Formula & Symmetry & System & lab value & Method & Remark & Specific surface energy [J m-2] \\
\hline
iron monoxide(101) surface & C2/c, #15 & - & - & r2SCAN & - & 0.45 \\
Fe$_{2}$YGe$_{2}$(103) surface & I4/mmm, #139 & - & - & r2SCAN & - & 1.24 \\
ordered MgSe$_{0.2}$S$_{0.8}$(114) surface & I4/mmm, #139 & - & - & r2SCAN & - & 0.61 \\
Ni$_{4}$Ti$_{4}$Si$_{7}$(411) surface & I4/mmm, #139 & spin-paired calculation & - & r2SCAN & - & 2.12 \\
Al$_{3}$Ru$_{2}$Mn(001) surface & P4/mmm, #123 & - & - & r2SCAN & - & 1.62 \\
CdSbP & C2 & (001) surface & - & r²SCAN+rVV10 & - & 0.64 \\
Os$_{4}$TaTi$_{5}$(110) surface & P4/mmm, #123 & - & - & r2SCAN & - & 2.88 \\
Sn$_{6}$V$_{6}$Y(20$\bar{2}$1) surface & P6/mmm, #191 & - & - & r²SCAN+rVV10 & - & 1.87 \\
aluminum(III) oxide(12$\bar{3}$2) surface & R$\bar{3}$, #148 & - & Al2O3 (phase not stated): mean surface energy = 0.905 J/m² (face) & r2SCAN & - & 1.70 \\
NbHf$_{4}$ScSi$_{4}$(210) surface & P4/m, #83 & - & - & r2SCAN & - & 2.12 \\
AuScGe(10$\bar{1}$2) surface & P6$_{3}$mc, #186 & - & - & LDA & - & 1.45 \\
La3Co2Ga3 & C2/m & (001) surface, no spin & - & PBEsol & - & 1.02 \\
Fe13Ga3 & Pm-3m & (100) surface & - & r2SCAN & - & 2.01 \\
FeTaAs(110) surface & Pnma, #62 & - & - & r2SCAN & - & 1.51 \\
Ca$_{5}$Sb$_{3}$(0001) surface & P6$_{3}$/mcm, #193 & - & - & r²SCAN+rVV10 & - & 0.64 \\
lithium iodate(011) surface & Pna2$_{1}$, #33 & - & - & r2SCAN & - & 0.34 \\
BiLi$_{2}$Na(110) surface & Fm$\bar{3}$m, #225 & - & - & r2SCAN & - & 0.48 \\
ordered Ga$_{0.75}$Al$_{0.25}$Sb(100) surface & P$\bar{4}$3m, #215 & - & - & r²SCAN+rVV10 & - & 0.86 \\
FeCoSi & Pnma & (101) surface & - & r2SCAN & - & 1.84 \\
potassium trithioantimonate(III) & P2$_{1}$3, #198 & (110) slab & - & r²SCAN+rVV10 & - & 0.34 \\
mullite-type Al$_{5}$O$_{9}$B(001) surface & - & - & - & r2SCAN & may be polar & 1.35 \\
Sc4AuAl3 & P4/mmm & (110) surface & - & r2SCAN & - & 1.29 \\
Li$_{2}$Cs$_{2}$SiO$_{4}$(010) surface & P$\bar{1}$, #2 & - & - & r2SCAN & - & 0.35 \\
Sr2AlO3F & P4/nmm & (001) surface & - & r2SCAN & - & 0.46 \\